Calculated properties

non-crystalline Al2O3 with 7.2 surface OH groups per square nanometer, reaction O-H* + HfCl4 → O-HfCl3* + HCl at a full inhibitor layer of (dimethylamino)trimethylsilane (bound by SiMe3(NMe2) + H* → SiC3H9* + C2H7N; 2.7 per nm²), 1.11 nm² cell; r2SCAN+rVV10 (remark: one patch of a glass that a learned potential made; the slab has a lower form); d_TS(H–Cl), reacting atoms: 1.36 Å; d_TS(Hf–O), reacting atoms: 2.16 Å; d_TS(O–H), reacting atoms: 1.63 Å; d_TS(Hf–Cl), reacting atoms: 2.97 Å
amorphous HfO2 with 6.7 OH per nm², reaction O-H* + HfCl4 → O-HfCl3* + HCl at a full inhibitor layer of iodoethane (bound by EtI → C2H5* + I*; 1.7 per nm²), less one molecule per cell,, 1.19 nm² cell; r2SCAN+rVV10 (remark: one patch of a glass that a learned potential made); d_TS(H–Cl), reacting atoms: 1.38 Å; d_TS(Hf–O), reacting atoms: 2.01 Å; shortest reacting O–H bond distance in the transition-state structure, of 3: 0.97 Å; maximum reacting O-H separation at the transition state among 3: 4.32 Å; d_TS(Hf–Cl), reacting atoms: 2.90 Å
non-crystalline SiO2 with 4.1 surface OH groups per square nanometer, reaction O-H* + AlCl3 → O-AlCl2* + HCl at a full inhibitor layer of (dimethylamino)trimethylsilane (bound by SiMe3(NMe2) + H* → SiC3H9* + C2H7N; 2.8 per nm²), 1.45 nm² cell; r2SCAN+rVV10 (remark: one patch of a glass that a learned potential made; the slab has a lower form); d_TS(H–Cl), reacting atoms: 1.32 Å; d_TS(Al–O), reacting atoms: 1.83 Å; d_TS(O–H), reacting atoms: 1.73 Å; d_TS(Al–Cl), reacting atoms: 2.45 Å
non-crystalline TiO2 with 4.1 surface OH groups per square nanometer, reaction O-H* + MoO2Cl2 → O-MoO2Cl* + HCl at a full inhibitor layer of acetic acid (bound by AcOH + OH* → C2H3O2* + H2O; 4.1 per nm²), less one molecule per cell,, 1.46 nm² cell; r2SCAN+rVV10 (remark: one patch of a glass that a learned potential made); d_TS(H–Cl), reacting atoms: 1.58 Å; d_TS(Mo–O), reacting atoms: 1.97 Å; d_TS(O–H), reacting atoms: 1.16 Å; d_TS(Mo–Cl), reacting atoms: 3.04 Å
clean TiN (100) facet, reaction [C4H9O3P]H* + MoCl5 → [C4H9O3P]MoCl4* + HCl at a full inhibitor layer of butylphosphonic acid (bound by BuPO3H2 → PC4H10O3* + ½ H2; 5.6 per nm²), less one molecule per cell,, 1.78 nm² cell; r2SCAN+rVV10 (remark: an unconfirmed saddle); d_TS(H–Cl), reacting atoms: 1.32 Å; d_TS(Mo–O), reacting atoms: 2.14 Å; d_TS(O–H), reacting atoms: 1.83 Å; d_TS(Mo–Cl), reacting atoms: 3.91 Å
W (110), bare, reaction [C7H7N]H* + HfCl4 → [C7H7N]HfCl3* + HCl at a full inhibitor layer of p-toluidine (bound by toluidine → C7H8N* + ½ H2; 2.0 per nm²), 1.48 nm² cell; r2SCAN+rVV10; d_TS(H–Cl), reacting atoms: 1.39 Å; d_TS(Hf–N), reacting atoms: 2.03 Å; d_TS(N–H), reacting atoms: 1.64 Å; d_TS(Hf–Cl), reacting atoms: 3.33 Å
non-crystalline Ta2O5 with 4.7 surface OH groups per square nanometer, reaction O-H* + MoO2Cl2 → O-MoO2Cl* + HCl at a full inhibitor layer of bis(dimethylamino)dimethylsilane (bound by SiMe2(NMe2)2 + H* → SiC4H12N* + C2H7N; 3.1 per nm²), 1.27 nm² cell; r2SCAN+rVV10 (remark: an unconfirmed saddle; one patch of a glass that a learned potential made; the slab has a lower form); d_TS(H–Cl), reacting atoms: 1.43 Å; d_TS(Mo–O), reacting atoms: 1.85 Å; d_TS(O–H), reacting atoms: 1.35 Å; d_TS(Mo–Cl), reacting atoms: 3.11 Å